formula, space group, case, theory, calculated band gap [eV], experimental value
GeSe2 (germanium diselenide), I-42d, under 4 GPa, DFT-HSE06, 1.91, "GeSe2 (amorphous) at ambient pressure: optical gap 2.18 eV (298 K, Tauc gap)"